formula & symmetry & system & functional & remark & result \\
\hline
unpassivated germanium (100) in the p(2×2) tilted-dimer structure & - & Al atom (in C4H10Al; bonded to 2 C, and to Ge of the surface) of reacted AlEt3 (split into C4H10Al (on Ge) and C2H5 (on Ge)), coverage 0.78 × 10¹⁴ cm⁻² & r2SCAN+rVV10 & other products may be lower & d(Al–C) 1.96 Å; adsorbate–surface Al–Ge bond length 2.44 Å; height h above the top non-H atom of the adsorbate-free slab 1.4 Å \\
polar o-HfO$_{2}$ with 12.5% of the cations replaced by Sc and 3.12% of the O sites left vacant as compensation & - & epitaxially strained to the (111) plane of the polar phase at +2% biaxial strain, in its own lowest-energy orientation, single Hf$_{28}$Sc$_{4}$O$_{62}$ SQS & GGA-PBEsol & not checked against measurements & short lattice constant of the pseudocubic cell 5.058 Å; intermediate axis length of the pseudocubic unit cell 5.092 Å; maximum pseudocubic lattice parameter 5.241 Å \\
HfZrO4 & P21 & interstitial Pt, an ordered alloy & HSE & - & shortest Pt–O bond length, q = +4 1.96 Å; shortest Pt–O bond length, q = +2 1.95 Å; shortest Pt–O bond length, q = 0 2.01 Å \\
gaseous Rh(CH3N(CH3)NH)Cl2 & - & - & ωB97X-D3(BJ) & - & net dipole moment 8.65 D \\
zinc-blende GaAs & - & C incorporated on the As sublattice neighboring an As antisite on the Ga site (CAs–AsGa), defect charge 0, point group C3v & r²SCAN & - & bond length r(C–As) at the defect centre (64-site cell, one-point Brillouin-zone sampling) 2.059 Å; net μ$_{spin}$ 1 Bohr magnetons \\
amorphous oxide with a metal composition of In:Ga:Zn = 1:3:6 & - & O atom (neighbours Zn at 1.90 Å (which has 3 O), Zn at 1.95 Å (4 O), Zn at 1.98 Å (4 O), Zn at 2.04 Å (4 O); 2.84 Å from the defect) at interstitial H (charge -1; as H on metal; nearest metals Zn at 1.6 Å, Zn at 1.7 Å, Zn at 2.8 Å, Zn at 2.8 Å and Ga at 2.9 Å) & HSE06 on r2SCAN geometries & such values missed their lab check; a learned potential made the glass; usually not the lowest form at this charge; includes a lasting rearrangement of the glass; the sign means little, as η is near 1 & ¹⁷O C_Q -1.29 MHz; quadrupolar asymmetry parameter η$_{Q}$ 0.94 \\
a-InGaZnO$_{4}$ (6.9 OH/nm²) & - & band of the Al-O stretch of O bonded to Al and two Zn (one mode per cell) at the reacting site after the step O-AlCl2* + H2O → O-AlCl(OH)* + HCl (earlier: AlCl3 monomer binds at O-H and loses Cl as HCl), slab model with a cell area of 1.2 nm² & r2SCAN+rVV10 & one small patch, and a learned potential made the glass; the product may have lower forms & mean length of the bonds involved in the stretch 1.732 Å \\
glassy Nb$_{2}$O$_{5}$ & - & reaction Nb-O + HF → Nb-F + H-O of one molecule with one Nb-O bond, lowest identified by screening such bonds & PBE0-D3(BJ) on r2SCAN+rVV10 geometries & the same calculation in r2SCAN+rVV10 missed its lab check on reaction energies; a learned potential made the glass; the search is unsure in glasses with a metal; the attacked bond doesn't fully break & reaction energy relative to the gas-phase molecule and the pristine glass (negative = exothermic) -1.54 eV \\
indium gallium oxide (amorphous, 1 In per 1 Ga) & - & Ga atom (with a share of the trapped electrons; neighbours O at 1.91, 1.92, 2.04 and 2.08 Å; nearest metal Ga at 3.00 Å; 1.52 Å from the defect) at an O vacancy (charge 0; the missing O was bonded to 3 In and 1 Ga; nearest metals Ga at 1.5 Å, In at 2.0 Å, In at 2.4 Å, In at 2.5 Å and Ga at 3.5 Å) & LAK ΔSCF on r2SCAN geometries & not checked against measurements; a learned potential made the glass & E$_{B}$(Ga 2p) − ⟨E$_{B}$(Ga 2p, defect-free film)⟩ -0.60 eV \\
corundum (Al$_{2}$O$_{3}$) & - & O monovacancy neighboring Ca incorporated on the Al sublattice (VO–CaAl), charge 0, spin 1/2, about C1 symmetry, nucleus: Al with 5 O at 1.76 to 1.98 Å, 3.79 Å from the atom with the most spin & HSE & - & e²qQ/h of ²⁷Al 6.16 MHz; electric field gradient asymmetry parameter 0.28; net spin within the atom's Voronoi cell 0.081 electrons; site-projected net spin of s character (PAW sphere) 0.003 electrons; p-orbital spin population in the atom's PAW sphere 0.009 electrons; d-orbital spin population in the atom's PAW sphere 0.006 electrons \\
amorphous Ga-Zn oxide (Ga:Zn = 2:1) & - & hydroxyl's O at interstitial H (charge -1; with two electrons trapped on metals) & HSE06 ΔSCF on r2SCAN geometries & a learned potential made the glass; some sites may ionize in a larger cell; some sites aren't minima in HSE06; most sites include a lasting rearrangement of the glass & 1σ of the O 1s CLS (N = 34 sites) 0.53 eV \\
monoclinic HfO$_{2}$ & - & W incorporated on the Hf sublattice neighboring Al incorporated on the Hf sublattice (WHf–AlHf), charge 0, spin 1/2, about C1 symmetry, nucleus: O with 1 W at 1.96 Å and 2 Hf at 2.13 to 2.17 Å, 1.96 Å from the atom with the most spin & PBEsol on HSE06 geometries & - & ¹⁷O Fermi contact term 1.92 MHz; A$_{dip}$(¹⁷O) (A∥ = A$_{iso}$ + 2A_dip) -6.99 MHz; ¹⁷O quadrupole coupling constant -3.27 MHz; net spin within the atom's Voronoi cell 0.051 electrons \\
one O$_{2}$ molecule on H-terminated porous monolayer h-BN (free-standing, ten-atom two-fused-ring pore, 8 rim atoms with one H each) & - & at the physisorption energy minimum on the upper face of the relaxed, face-asymmetric defect & r2SCAN+rVV10 & the molecule can also react with the sheet & maximum displacement d$_{max}$ of any atom in the sheet 0.41 Å; total m$_{spin}$ 2 Bohr magnetons \\
α-cristobalite SiO2(101) with 4.9 single silanols per nm² & - & reaction O-Y(C5H5)2* + H2O → O-Y(C5H5)(OH)* + CpH (co-reactant's ligand exchange; following O-H* + YCp3 → O-Y(C5H5)2* + CpH; the grafted Y is bonded to one O and one OH of the surface), 1.63 nm² cell & r2SCAN+rVV10 & includes a rearrangement of the surface & ΔE$_{ZPE}$ for reactant adsorption before reaction 0.08 eV \\
unfunctionalized AlN(10$\bar{1}$0) & - & ordered monolayer of the carboxylic acid C3H6O2 (R-COOH → RCOO* + H*, R = ethyl, H* on a surface anion), 2.59 molecules/nm², 2 per cell & rev-vdW-DF2 & this kind of calculation missed its lab check & monolayer thickness (top atom of the uncoated surface to top atom of the molecules, excluding H) 3.9 Å \\
amorphous In-Ga-Zn oxide (In:Ga:Zn = 1:2:1) & - & Ga atom (bonded to 5 O at 1.82 to 2.01 Å), defect-free, quenched sample 8 & LAK on r2SCAN geometries & such values missed their lab check; a learned potential made the glass & ⁷¹Ga quadrupolar coupling constant C_Q -18.7 MHz \\